Within r2SCAN+rVV10, Ge1 K1 Pu1 S3 (#11) is found to have an effective mass of electrons of 1.90 m₀. Within DFT (r2SCAN), Ba2 Rh3 Sn5 (#72) is found to have a per-atom electron population of the occupied Ba(5p) states of 6.0, a centre of gravity of the occupied Ba 5p states with respect to the Fermi energy of -13.36 eV, a per-atom electron population of the occupied Rh(4d) states of 8.6, a centre of gravity of the occupied Rh 4d states with respect to the Fermi energy of -2.13 eV, a per-atom electron population of the occupied Sn(5s) states of 1.5 and a centre of gravity of the occupied Sn 5s states with respect to the Fermi energy of -7.36 eV. Ca1 F7 Pb1 Rb1 (#63) was studied in r2SCAN shifted to the HSE06 gap, where its direct absorption onset at α = 1 μm⁻¹ equals 5.38 eV, its calculated absorption onset relative to the band gap equals 0.23 eV, its direct absorption onset at α = 10 μm⁻¹ equals 5.78 eV, its direct absorption coefficient at 589 nm equals 0.00 per μm and its ideal solar cell efficiency for a 0.5 μm thick absorber with direct absorption only equals 0.0 %. Al1 Hf1 Mo1 Ti1 (#99) was studied in DFT (r2SCAN), where its calculated energy band gap equals 0.00 eV.